First-principles data

| Crystal | Space group | System | Theory | Result |
|---|---|---|---|---|
| tetragonal Y2Pd4ZnSi3 | P-4m2 | substitutional gold impurity at the zinc site, on 1 of 4 sublattice sites | r²SCAN+SOC | electronic DOS in a window of about ±0.4 eV centered on the Fermi energy 0.515 states/eV per atom |
| orthorhombic CoPt2Cu4 | Immm | (010) surface, t_film = 3.6 Å | r²SCAN | ⟨dNN⟩ 2.476 Å; vertical distance between the film's topmost and bottommost nuclei 2.533 Å; minimum distance between any two atoms 2.425 Å |
| tetragonal V8Ru | I4/mmm | - | PET-OMat-S (machine-learned potential) | ΔEf -0.2 eV per atom |
| Ti4AlN3 | P63/mmc | S substituting for N (site 2 of 2), 16.7% S | HSE | calculated highest occupied to lowest unoccupied eigenvalue gap 0.000 eV |
| monoclinic HfTa3V4C8 | Pm | - | r²SCAN | cell length a 5.343 Å; b 3.074 Å; length of lattice vector c 10.12 Å |
| monoclinic Hg2Mg5CdTe8 | Pm | - | GGA-PBEsol | electron effective mass 0.07 m₀ |
| tetragonal YFeSi | P4/nmm | (100) surface, t_film = 6.0 Å | AM05 | magnetic moment per atom 0.4 Bohr magnetons per atom |
| Zr3Zn4In2 | C2/m | (010) surface, 8.8 Å film | GGA-PBEsol | specific surface energy 1.6 J/m2 |